Computed values

crystal, case, method, remark, result
amorphous oxide with a metal composition of In:Ga:Zn = 3:2:1, "O atom (bonded to 3 In; to 4 In without the defect; 3.19 Å from the defect) at interstitial H (charge -1; as H on metal; nearest metals In at 1.8 Å, In at 1.9 Å, Zn at 3.0 Å, In at 3.2 Å and Ga at 3.2 Å)", LAK on r²SCAN geometries, such values missed their lab check; a learned potential made the glass; usually not the lowest form at this charge; includes a lasting rearrangement of the glass, ¹⁷O quadrupole coupling C_Q (eQV_zz/h) 3.82 MHz
gas-phase ion-pair formation e⁻ + CrO2Et2 → CrO2Et⁻ (rearranged) + C2H5⁺ + e⁻, -, ωB97M-V//ωB97X-D3(BJ), "not checked against measurements; unsure, as CCSD(T) disagrees; the double hybrid and the other functionals disagree", thermochemical threshold at 0 K 7.25 eV
anatase titanium dioxide, "Zn-on-Ti substitution (Zn_Ti), q = -1, S = 1/2, approximately C_2v symmetry", DD-PBE0 on HSE06 geometries, this charge is never the stable one, total oxygen spin population 1.05 electrons; total titanium spin population -0.06 electrons; total zinc spin population 0.00 electrons
amorphous In-Ga-Zn oxide (In:Ga:Zn = 2:1:3), "O atom (bonded to 1 In, 1 Ga and 2 Zn; 2.98 Å from the defect) at an O vacancy with one H 2.6 Å away (charge -1; as H on metal; the missing O was bonded to 3 In and 1 Zn; the metals nearest to the vacant site are In at 1.8 Å, Zn at 2.3 Å, In at 2.3 Å, In at 2.6 Å and Zn at 2.8 Å)", LAK on r²SCAN geometries, "such values missed their lab check; a learned potential made the glass; it may ionize in a larger cell; metals trap two of the electrons, and in HSE06 such forms are almost never as stable as charge +1; the sign means little, as η is near 1", ¹⁷O quadrupole coupling C_Q (eQV_zz/h) -2.07 MHz